Computed values

ordered W0.75Mo0.25Se2 (P-6m2, hexagonal) by rVV10 -> computed smallest direct gap 1.143 eV
Ba2InSbS5 (Cmc21), on the lattice of Ba2InSbSe5 by HSE06@PBE -> computed smallest direct gap 2.407 eV
In3P2As (I-4m2) by DFT-r2SCAN -> computed smallest direct gap 0.688 eV
Na2O4Os (P-62m, hexagonal), (0001) biaxial strain, ε = -3.6% by HSE06@PBE -> computed smallest direct gap 1.842 eV